formula & space group & system & method & remark & result \\
\hline
w-aluminum nitride & - & pair made of nitrogen-site sulfur and aluminum-site hafnium, charge +1, spin 1/2, about Cs symmetry, nucleus: Al with 3 N at 1.85 to 1.86 Å and 1 S at 2.21 Å, 3.75 Å from the atom with the most spin, mean of 2 alike & DD-PBE0 on HSE06 geometries & the isotropic part lacks core polarization & isotropic component of the aluminum-27 hyperfine interaction 9.32 MHz; ²⁷Al anisotropic hyperfine constant b (A∥ = a + 2b) 1.13 MHz \\
Al(C$_{2}$H$_{5}$)F adsorbed on the Al/Ru termination of RuAl(110) & - & - & rev-vdW-DF2 & - & nearest surface Ru distance from adsorbate Al 2.44 Å; shortest bond between an Al atom of the adsorbate and an Al atom of the surface 2.85 Å; nearest surface Ru distance from adsorbate C 2.37 Å; r(Al–C) within the adsorbate 2.19 Å; d$_{max}$(C-H) within the adsorbate 1.11 Å; d(C–C) in the adsorbate 1.54 Å \\
short-circuited W(110)/Hf$_{0.5}$Zr$_{0.5}$O$_{2}$(001)/W(110) capacitor with a polar Pca2_1 film & - & 8 cation planes thick, ordered alloy, bcc W strained to fit the film, abrupt single-domain model, polarization counted from cubic fluorite, with Sr in place of all the outermost cations and 1 O removed for each outermost cation at its top interface, polarized toward the top interface, at the interface that the polarization points toward & r2SCAN+rVV10 & not checked against measurements; the film became distorted at an interface; the film reconstructed here & areal density of contacts between strontium in the film and tungsten in the electrode 22.7 per nm²; closest Sr(film)···W(electrode) contact 3.33 Å; mean contact distance d(Sr_film–W_electrode) 3.73 Å \\
Si(100)(2×1) with two F atoms per dimer (one on each Si) & - & etch step (*O)(*Si)(*SiF)SiF + F2(g) → (*O)(*Si)SiF2 + *SiF2 (F2 breaking the Si-Si dimer bond; O inserted in one of its back bonds), A$_{cell}$ = 1.18 nm² & RPBE//r2SCAN+rVV10 & not checked against measurements & energy of the product state with respect to the non-interacting reactants -7.66 eV \\
TS1, in water, for the OH⁻ anion, accompanied by N(CH$_{3}$)$_{4}$⁺, cleaving the Si-Ge bond of SiH(GeH$_{3}$)(OH)-GeH$_{3}$ (SiGe cluster model) & - & 3 further explicit waters, etchant at 1 mol/L, its parts already together, associative path; at this point: Si-O forms & B3LYP-D4/C-PCM & - & Si-Ge bond distance (bond to the leaving group) 2.392 Å; imaginary frequency magnitude 70 cm-1; forming Si–O bond distance 2.698 Å; angle between the forming bond and the leaving-group bond 75 deg \\
amorphous Hf2Si2O5N2 & - & reaction Hf-O + H2 → Hf-H + H-O of one molecule with one Hf-O bond, at one 2.11 Å bond picked as typical, with the attacked Hf bonded to 4 O and 2 N, and the leaving O to 1 Si and 2 Hf at angles of 97° and 100° to the bond, before the molecule comes & r2SCAN+rVV10 & a learned potential made the glass & attacked-Hf Bader charge 2.53 e; Bader charge q(O) of the leaving atom -1.47 e \\
rutile GeO2 & P42/mnm & Nb on Ge's site, in its lowest form at each charge & HSE & not checked against measurements & Ω$_{rel}$ at q = 0 7.9 Å^3 \\
SiH$_{2}$I$_{2}$ on hydroxylated wurtzite ZnO(0001) (5.6 bridging OH/nm²) & - & coverage 0.92 per nm², reacted: split into SiH2 (on O) and 2 × I (on Zn), 2 I-Si bonds opened & RPBE-D3//r2SCAN+rVV10 & not checked against measurements; the slab has an unscreened polarization field; other products may be lower & adsorption energy with surface reaction, referenced to the gas-phase molecule (exothermic negative) -5.17 eV \\
(101)-oriented alpha-cristobalite SiO$_{2}$ with 4.9 Q3 Si-OH surface sites per nm² & - & band of the bend of OH bonded to Si (mixed with the Si-O stretch of OH bonded to Si; motion of the slab's own bonds; the lower in wavenumber of 2 such; one mode per cell) at the reacting site before the step O-SiMe3* + [AlMe2(OiPr)]2 → O-Al2Me3(OiPr)2* + SiMe4 (earlier: SiMe3(NMe2) binds at O-H and loses NMe2 as HNMe2), 1.6 nm² per periodic cell & r2SCAN+rVV10 & such values missed their lab check in r2SCAN+rVV10 & harmonic vibrational frequency 889 cm-1 \\
SiO$_{2}$ on polar Al$_{0.25}$Ga$_{0.75}$N surfaces & - & N atom (bonded to 1 Si at 1.89 Å, 1 Al at 1.96 Å and 2 Ga at 1.97 Å; bonded to the added Si; 1.3 Å into the Al0.25Ga0.75N from the interface at the metal face (0001) of Al0.25Ga0.75N) at a Ga dangling bond (backed by three N) with Si in place of the Ga (charge 0; 0.5 Å into the Al0.25Ga0.75N from the interface at the metal face (0001) of Al0.25Ga0.75N) in a stack & r2SCAN ΔSCF on HSE06 geometries & atoms' shifts narrowly missed their lab check; one small model of the interface & N 1s binding energy minus its average over interior sites of the Al$_{0.25}$Ga$_{0.75}$N without the defect -0.02 eV \\
Al diffusion along the coincidence interface of Rh(111) with O-terminated α-quartz SiO2(0001) & - & matched at 13:4 surface cells, rotated by 13.9°, SiO2 strained by -1.5% and -1.5% & GGA-PBEsol & the same calculation in r2SCAN missed its lab check; an idealized interface & energy of substitutional Al relative to the lowest-energy Al configuration there 0.00 eV \\
aqueous [Ti(C2H5O7P2)(OH)(H2O)3]⁻ & - & octahedral, doublet, ligand bound by 2 phosphoryl O, protonated at alcohol O and phosphoryl O; ligand, in any protonation state: 1-hydroxyethane-1,1-diphosphonate & ωB97M-V/SMD//B3LYP-D4 with no outer waters & - & minimum Ti–O(phosphoryl) Wiberg bond order 0.46; highest Ti–phosphoryl O Wiberg bond index to the ligand 0.48; WBI of the Ti–O(hydroxide) bond 0.90; min. Ti–O(aqua) Wiberg bond order (WBO) 0.26; Ti–H₂O Wiberg bond order (highest value) 0.30 \\
otherwise adsorbate-free Si$_{0.5}$Ge$_{0.5}$(001) 2×1 surface, epitaxially strained to Si (−2.0%) & - & reaction NH2* → NH* + H* (decomposition of an adsorbed fragment; the group's H moves to a surface Ge atom that is two bonds from its site, and its N atom bonds to a surface Ge atom that is bonded to its site) at the two atoms of one dimer (Si-NH2 and Si-H), in-plane supercell area 2.36 nm² & r2SCAN+rVV10 & a state with two lone dangling bonds may have a lower, spin-polarized form; one random arrangement of the alloy; the reference surface relaxed to a lower form & H–Ge distance for the bond formed in the reaction, in the product 1.55 Å; N–Ge distance for the bond formed in the reaction, in the product 1.97 Å \\
a-InGaZnO (In:Ga:Zn = 1:3:6) with one O atom replaced by F & - & - & DD-PBE0 & a learned potential made the glass; not checked against measurements; some of its traps are shallow in r2SCAN, and may ionise in a larger cell & site-to-site variation (standard deviation) of the +1/-1 defect level 0.20 eV \\
rutile tin dioxide & P4$_{2}$/mnm, #136 & oxygen-site sulfur, spin magnetic moments of 0 and 1 μB in charge states +2 and +1, respectively, metastable in charge state +2 & DD-r2SCAN & one charge is never the lowest (negative U); a lower electronic state was found; one vibration describes it poorly; such values missed their lab check & Huang–Rhys S of the final charge state +2 after a vertical transition at the geometry of charge state +1 36; 1D effective phonon energy ħΩ, charge +2, +2/+1 CCD 62 meV; 1D effective phonon energy ħΩ, charge +1, +2/+1 CCD 31 meV \\
substrate-free ZrO$_{2}$ film 6 cation layers thick, cut parallel to the (001) plane of the antipolar Pbca crystal & - & orientation given for a 10.1 × 5.3 × 5.1 Å bulk cell, uncapped, yttrium doping in the second cation plane, 2 Y in place of Zr with 1 oxygen vacancy per 53 Å² cell & one-shot HSE06 on r2SCAN+rVV10 orbitals and geometries & the same calculation in r2SCAN+rVV10 missed its lab check; the doped film is only metastable with the dopants in the middle; includes a rearrangement of a face with the dopants in the middle & dopant segregation energy E$_{seg}$ referenced to the film's middle layers (negative when segregation is favoured) -0.496 eV per Y \\